YZr2NbO8 (space group I-4) was studied in SevenNet-0+D3(BJ) (machine-learned potential), where its lowest optical phonon at the zone centre (negative if imaginary) equals 103.6 cm⁻¹. Pd2AuZn3 (space group P4/mmm, No. 123) was studied in rSCAN (remark: doubtful: it relaxed to a cell whose proportions differ from the given one's by over 8%), where its energy of formation equals -0.46 eV per atom. Within HSE06, RuIrPbO6 (space group P312) (at 8 GPa) (remark: doubtful) is found to have a density of states within about 0.2 eV of the Fermi level of 0.044 states/eV per atom, a spin polarisation near the Fermi level of 79.54 % and a largest spin moment on one atom of 1.821 μB. Within BEEF-vdW, ZrRuNiGa (space group F-43m, No. 216) (remark: without LO-TO splitting) is found to have a top optical phonon of 208 cm⁻¹. NiAg5 (space group Cmmm, No. 65) was studied in r2SCAN, where its energy of formation equals 0.14 eV per atom. Within PBEsol, Ti3AuAl2 (space group P4/mmm, No. 123) (remark: without LO-TO splitting) is found to have a top optical phonon of 321 cm⁻¹. LaAu4In (space group F-43m, No. 216) (using the LaCu4In cell parameters) was studied in r2SCAN, where its density of states within about 0.2 eV of the Fermi level equals 0.261 states/eV per atom. Cd3Pd (space group I4/mmm, No. 139) was studied in r2SCAN, where its volume equals 18.5 Å³ per atom. Within SevenNet-0 (machine-learned potential), Ag2CdVTe4 (space group I-42m, No. 121) (-0.5% [001] uniaxial strain) is found to have a lowest optical phonon at the zone centre (negative if imaginary) of 25.52 cm⁻¹. Within MACE-MPA-0 (machine-learned potential), Ag2CdSiS3Se (space group Cm, No. 8) is found to have a lowest optical phonon at the zone centre (negative if imaginary) of 33.19 cm⁻¹. Mo2AlSb3 (space group P-4m2, No. 115) was studied in PBEsol, where its resistivity times mean free path, ρλ (mean over directions) equals 22.16 10⁻¹⁶ Ω m², its resistivity times mean free path, ρλ (in the basal plane) equals 19.18 10⁻¹⁶ Ω m² and its resistivity times mean free path, ρλ (along c) equals 32.13 10⁻¹⁶ Ω m². Within PBEsol, Hf3In (space group Pm-3n) (at 6 GPa) is found to have a lowest optical phonon at the zone centre (negative if imaginary) of 84.45 cm⁻¹.